Simulation summary

[DFT-PBEsol] bare Mo(110), band of the rock of CH3 bonded to In (2 modes per cell) at the reacting site after the step InMe3 → InMe2* + Me*, 1.1 nm² cell (remark: not checked against measurements; the product may have lower forms): IR intensity per cell from the dynamic dipole normal to the surface = 0.4 km/mol
[rev-vdW-DF2] hydroxylated monoclinic HfO2(-111), with 2.3 terminal OH and 2.3 bridging OH per nm², band of the Mo-O stretch of O bonded to Hf and Mo (one mode per cell) at the reacting site after the step O-MoO2Cl* + H2O → O-MoO2(OH)* + HCl (earlier: MoO2Cl2 binds at O-H and loses Cl as HCl), 1.3 nm² cell (remark: not checked against measurements; the product may have lower forms): IR intensity per cell from the dynamic dipole normal to the surface = 25 km/mol
[DFT-PBEsol] α-cristobalite SiO₂(101) with a single-silanol density of 4.9 nm⁻², band of the bend of OH bonded to Hf and Si (the lower in wavenumber of 2 such; one mode per cell) at the reacting site before the step Hf-O-H* + ZnEt2 → Hf-O-ZnEt* + C2H6 (earlier: HfCl4 binds at O-H and loses Cl as HCl, then H2O replaces the grafted group's Cl with OH, releasing HCl (three times)), 1.6 nm² surface cell (remark: not checked against measurements; less sure, as it couples to atoms that were held): IR intensity per cell from the dynamic dipole normal to the surface = 24 km/mol
[r²SCAN+rVV10] Ru(0001), with a quarter layer of O in hcp hollows (2×2), band of the antisymmetric deformation of CH3 bonded to Pt (4 modes per cell) at the reacting site after the step Pt(MeCp)Me3 → Pt(MeCp)Me2* + Me*, 1.0 nm² cell (remark: not checked against measurements; the product may have lower forms): IR intensity per cell from the dynamic dipole normal to the surface = 2.6 km/mol
[DFT-PBEsol] β-phase Si₃N₄ (0001) surface with areal densities of 6.0 NH₂/nm² and 6.0 NH/nm², band of the symmetric N-H stretch of NH2 bonded to Hf (one mode per cell) at the reacting site before the step N-Hf(NH2)(NEtMe)2* + NH3 → N-Hf(NH2)2(NEtMe)* + HNEtMe (earlier: Hf(NEtMe)4 binds at N-H and loses NEtMe as HNEtMe, then NH3 replaces the grafted group's NEtMe with NH2, releasing HNEtMe), 1.5 nm² surface cell (remark: not checked against measurements): IR intensity per cell from the dynamic dipole normal to the surface = 1.7 km/mol
[rev-vdW-DF2] otherwise hydrogen-covered silicon (110) face, band of the bend of SiH bonded to Ge and two Si (2 modes per cell) at the reacting site before the step Br* + H* → HBr(g) (at two bonded surface atoms (Ge-Br and Ge-H)), 1.3 nm² surface cell (remark: not checked against measurements): IR intensity per cell from the dynamic dipole normal to the surface = 1.3 km/mol
[DFT-PBEsol] OH-terminated α-Al₂O₃(0001) with 15.3 bridging OH nm⁻², band of the rock of CH3 bonded to Si (mixed with the bend of OH bonded to two Al; the highest in wavenumber of 3 such; 2 modes per cell) at the reacting site before the step O-SiMe3* + Al2Me6 → O-Al2Me5* + SiMe4 (earlier: SiMe3(NMe2) binds at O-H and loses NMe2 as HNMe2), 1.4 nm² surface cell (remark: not checked against measurements): IR intensity per cell from the dynamic dipole normal to the surface = 7.2 km/mol
[DFT-PBEsol] amorphous InGaZnO₄ with 6.9 OH/nm², band of the bend of OH bonded to two Zn (the higher in wavenumber of 2 such; one mode per cell) at the reacting site after the step O-MoO2Cl* + H2O → O-MoO2(OH)* + HCl (earlier: MoO2Cl2 binds at O-H and loses Cl as HCl), 1.2 nm² surface cell (remark: not checked against measurements; one small patch, and a learned potential made the glass; the product may have lower forms): IR intensity per cell from the dynamic dipole normal to the surface = 3.3 km/mol